Simulation summary

Task: estimate the PBEsol result for the point defect P_Sb^0 (site 2 of 2) in ordered InP0.25As0.25Sb0.5 [R3m] (32-atom cell, chemical potentials of the pure elements).
Answer: formation energy -0.2 eV

Q: What does PBE+D3(BJ) give for ordered W0.5Mo0.5Te2 [Pmn21]?
A: The volume per atom is 24 Å^3/atom.

Q: What does rVV10 give for the (100) GeSc2Se2Te2 surface [Imm2] (8.6 Å thick) (remark: doubtful: it includes the strain energy of another functional's geometry)?
A: The E_surf is 0.4 J m⁻².

Task: estimate the PET-OMAD-S (machine-learned potential) result for the point defect Ge_In in delafossite AgInO2 [R-3m] (1 in every 7 substituted).
Answer: ΔE_sub -0.1 eV

Task: estimate the LDA result for the (010) Ga3PAs2 surface [Imm2] (11.8 Å thick).
Answer: CBM depth below vacuum 4.2 eV

Q: What does r²SCAN give for a neutral Y vacancy in Y6AlGaC2 [Fm-3m] (30-atom cell, from the pure elements)?
A: The formation energy is 4.0 eV.

Q: What does SCAN give for the point defect Pb_Li in ScLiSn [F-43m] (1 in every 8 substituted)?
A: The average DOS within approximately ±0.4 eV of the Fermi level is 0.328 states/eV per atom.

Q: What does r²SCAN give for cubic BaTiO3 [Pm-3m]?
A: The K0 is 181 GPa.
Measurements on it find a bulk modulus of 200 GPa (cubic perovskite).

Q: What does r²SCAN give for the (010) Fe2Co surface [Fmmm] (9.9 Å thick)?
A: The average DOS within approximately ±0.2 eV of the Fermi level is 0.541 states/eV per atom, the spin polarisation in the vicinity of the Fermi level is -47.84 % and the maximum spin magnetic moment on a single atom is 2.952 Bohr magnetons.

Task: estimate the PBEsol result for the (11-20) ordered InP0.5Sb0.5 surface [R3m] (8.8 Å thick).
Answer: IP 4.9 eV

Task: estimate the r2SCAN+D3(BJ) result for the point defect S_Cd^0 in α-CdSO4 (24-atom simulation cell).
Answer: cell spin magnetic moment 2 Bohr magnetons and maximum spin magnetic moment on a single atom 0.503 Bohr magnetons

Q: What does r²SCAN give for a sheet of Mo2Te3S [Cm] (2 layers) (remark: doubtful)?
A: The CBM depth below vacuum is 3.7 eV.

Q: What does PBE give for the point defect V_Si^0 (next to 1 Co and 3 Ni) in CoNiSi4 [Imma] (24-atom simulation cell)?
A: The average DOS within approximately ±0.4 eV of the Fermi level is 0.327 states/eV per atom.

Q: What does PBE give for the (010) ordered Ta0.5Nb0.5As0.5P0.5 surface [Imm2] (8.5 Å thick)?
A: The E_vac − EF is 4.6 eV.

Task: estimate the PBEsol result for the (100) Ta5MoC6 surface [C2/m] (4.7 Å thick).
Answer: E_surf 3.7 J m⁻²

Task: estimate the LDA result for the (100) β-Sn surface (17.5 Å thick) (remark: doubtful: it includes the strain energy of another functional's geometry).
Answer: E_surf 0.6 J m⁻²
In experiments on Sn (I41/amd), the mean surface energy is 0.673 J/m² (at melting point, in vacuum, zero creep).

Task: estimate the LDA result for the (11-20) surface of Pb2SSe [R-3m] (4.3 Å film).
Answer: IP 4.9 eV

Q: What does PBE give for WMo3 [R-3m]?
A: The average DOS within approximately ±0.2 eV of the Fermi level is 0.586 states/eV per atom and the ⟨vF⟩ is 7.382 10⁵ m/s.

Task: estimate the r²SCAN result for the (001) SnS2 surface [Fd-3m] (7.9 Å thick).
Answer: nearest-neighbor distance averaged over all atoms 2.516 Å, height difference between the highest and lowest nuclei in the film 5.688 Å and minimum nearest-neighbour distance 2.466 Å

Task: estimate the SCAN result for La2TeSO2 [Aem2] (remark: doubtful: it includes the strain energy of another functional's geometry).
Answer: heat of formation -2.8 eV atom⁻¹

Q: What does SevenNet-l3i5 (machine-learned potential) give for PtCo3Al4 [P4/mmm]?
A: The K0 is 183 GPa.

Q: What does LDA give for an ultrathin sheet of WSSe [P-3m1] (4-layer slab)?
A: The CBM depth below vacuum is 3.9 eV.

Task: estimate the PBE+D3(BJ) result for the point defect V_Te^0 in ordered ZrS1.5Te0.5 [P3m1] (24-atom cell, chemical potentials of the pure elements).
Answer: formation energy 2.8 eV

Task: estimate the PBE result for TaSi2 [Fddd].
Answer: average DOS within approximately ±0.4 eV of the Fermi level 0.298 states/eV per atom

Task: estimate the HSE06@PBE result for ordered Ge0.7Si0.3 [R3m].
Answer: theoretical max. energy gap near EF 0.996 eV and theoretical E_LUMO − E_HOMO 0.996 eV

Q: What does PET-OMAD-S (machine-learned potential) give for the point defect V_Ru^0 (site 1 of 2) in NbRu3O8 [Cmmm] (24-atom cell, chemical potentials of the pure elements)?
A: The formation energy is 2.8 eV.

Q: What does PBE give for the (101) AlCu surface [P4/mmm] (10.7 Å thick)?
A: The E_vac − EF is 4.4 eV.

Task: estimate the PBE result for the (10-11) surface of C [R-3] (13.4 Å film, hydrogen-capped).
Answer: theoretical energy gap 3.5 eV
In experiments on bulk C (diamond, Fd-3m), the band gap is 5.48 eV (298 K).

Task: estimate the PBEsol+SOC result for rhombohedral Sb [R-3m] (remark: doubtful).
Answer: average DOS within approximately ±0.2 eV of the Fermi level 0.083 states/eV per atom

Task: estimate the HSE06 result for an ultrathin sheet of Bi3SbSe6.
Answer: theoretical energy gap 1.2 eV

Task: estimate the PBE result for Li2GaAlO4 [C2/m] (remark: doubtful).
Answer: hole effective mass (harmonic mean over directions) 1.196 m0

Q: What does PBE+D3 give for ordered PbSn0.5Si0.5O3 [R-3]?
A: The excess enthalpy over a mechanical mixture of R3c PbSnO3 and R3c PbSiO3 is -4.186 meV atom⁻¹.